Simulation summary

r²SCAN+DMFT at 600 K with a fixed double counting, paramagnetic, with an assumed rate for phonons gives MnCoGa in P-3m1 (double counting: fixed, bands: r2scan, kelvin: 600) a ρ(T = 600 K) calculated within DMFT of 180 μΩ·cm and a S (DMFT, 600 K) of -8.2 μV/K. r²SCAN+DMFT at 600 K with a fixed double counting, paramagnetic, with an assumed rate for phonons gives Ga5Mn4Ru in #123 a ρ(T = 600 K) calculated within DMFT of 164 μΩ·cm and a S (DMFT, 600 K) of 4.2 μV/K. PBEsol+DMFT at 600 K, paramagnetic, with an assumed rate for phonons gives Ca3BiMn4O12 in Pm (double counting: following, bands: pbesol, kelvin: 600) a ρ(T = 600 K) calculated within DMFT of 613 μΩ·cm and a S (DMFT, 600 K) of -31.8 μV/K. r²SCAN+DMFT at 600 K with a fixed double counting, paramagnetic, with an assumed rate for phonons gives CoFe6 in #166 a ρ(T = 600 K) calculated within DMFT of 65 μΩ·cm and a S (DMFT, 600 K) of -0.1 μV/K. r²SCAN+DMFT at 600 K with a fixed double counting, paramagnetic, with an assumed rate for phonons gives Co3Fe2Ge in #164 (double counting: fixed, bands: r2scan, kelvin: 600) a ρ(T = 600 K) calculated within DMFT of 156 μΩ·cm and a S(600 K) from paramagnetic DMFT of -23 μV/K. r²SCAN+DMFT at 600 K with a fixed double counting, paramagnetic, with an assumed rate for phonons predicts that theta-CFe3 has a ρ(T = 600 K) calculated within DMFT of 84 μΩ·cm. r²SCAN+DMFT at 600 K, paramagnetic, with an assumed rate for phonons predicts that CaRuO3 in Pnma has a ρ(T = 600 K) calculated within DMFT of 264 μΩ·cm. r²SCAN+DMFT at 600 K with a fixed double counting, paramagnetic, with an assumed rate for phonons gives Fe7Ti in #47 a ρ(T = 600 K) calculated within DMFT of 89 μΩ·cm and a S(600 K) from paramagnetic DMFT of 6 μV/K. r²SCAN+DMFT at 600 K with a fixed double counting, paramagnetic, with an assumed rate for phonons gives Co3Th in #166 (remark: with mostly assumed scattering) a ρ(T = 600 K) calculated within DMFT of 95 μΩ·cm. r²SCAN+DMFT at 600 K with a fixed double counting, paramagnetic, with an assumed rate for phonons gives Y2Ti2Co15 in R-3m a ρ(T = 600 K) calculated within DMFT of 84.6 μΩ·cm. r²SCAN+DMFT at 600 K with a fixed double counting, paramagnetic, with an assumed rate for phonons predicts that Fe5Al6 in Immm has a ρ(T = 600 K) calculated within DMFT of 139 μΩ·cm and a S(600 K) from paramagnetic DMFT of -12 μV/K. r²SCAN+DMFT at 600 K with a fixed double counting, paramagnetic, with an assumed rate for phonons gives Mn8Rh in #139 a ρ(T = 600 K) calculated within DMFT of 138 μΩ·cm and a S (DMFT, 600 K) of -1 μV/K. r²SCAN+DMFT at 600 K, paramagnetic, with an assumed rate for phonons gives Ca2IrO4 in P-62m a ρ(T = 600 K) calculated within DMFT of 1934 μΩ·cm. r²SCAN+DMFT at 600 K with a fixed double counting, paramagnetic, with an assumed rate for phonons predicts that Cr2Pt2AlGe in P-6m2 has a ρ(T = 600 K) calculated within DMFT of 119 μΩ·cm and a S (DMFT, 600 K) of 3 μV/K. r²SCAN+DMFT at 600 K with a fixed double counting, paramagnetic, with an assumed rate for phonons predicts that ErFe6Ge6 in P6/mmm has a ρ(T = 600 K) calculated within DMFT of 116 μΩ·cm. r²SCAN+DMFT at 600 K with a fixed double counting, paramagnetic, with an assumed rate for phonons predicts that AuBe5-type ZrNi5 in F-43m (remark: with mostly assumed scattering) has a ρ(T = 600 K) calculated within DMFT of 66 μΩ·cm. r²SCAN+DMFT at 600 K with a fixed double counting, paramagnetic, with an assumed rate for phonons gives Co12P7Zr2 in #174 a ρ(T = 600 K) calculated within DMFT of 221 μΩ·cm. r²SCAN+DMFT at 600 K with a fixed double counting, paramagnetic, with an assumed rate for phonons gives GaMnNi2 in #139 a ρ(T = 600 K) calculated within DMFT of 101 μΩ·cm and a S(600 K) from paramagnetic DMFT of 1 μV/K. r²SCAN+DMFT at 600 K with a fixed double counting, paramagnetic, with an assumed rate for phonons predicts that Co7Ni in #225 has a ρ(T = 600 K) calculated within DMFT of 23 μΩ·cm. r²SCAN+DMFT at 600 K with a fixed double counting, paramagnetic, with an assumed rate for phonons predicts that DyV2Fe10 in Immm has a ρ(T = 600 K) calculated within DMFT of 92 μΩ·cm. r²SCAN+DMFT at 600 K with a fixed double counting, paramagnetic, with an assumed rate for phonons gives Al6Fe5Mn in #12 (double counting: fixed, bands: r2scan, kelvin: 600) (remark: with mostly assumed scattering) a ρ(T = 600 K) calculated within DMFT of 61 μΩ·cm and a S(600 K) from paramagnetic DMFT of 4 μV/K. r²SCAN+DMFT at 600 K with a fixed double counting, paramagnetic, with an assumed rate for phonons predicts that Heusler Co2MnSn has a ρ(T = 600 K) calculated within DMFT of 176 μΩ·cm. r²SCAN+DMFT at 600 K, paramagnetic, with an assumed rate for phonons predicts that 6H-BaO3Ru has a ρ(T = 600 K) calculated within DMFT of 274 μΩ·cm. r²SCAN+DMFT at 600 K with a fixed double counting, paramagnetic, with an assumed rate for phonons gives GdCo4B in P6/mmm a ρ(T = 600 K) calculated within DMFT of 84.9 μΩ·cm.